Calculated properties

With DFT (PBEsol), we obtain for Cu2GeO4 in I-42m (remark: doubtful: it includes the strain energy of another functional's geometry) a formation enthalpy of -0.94 eV per atom.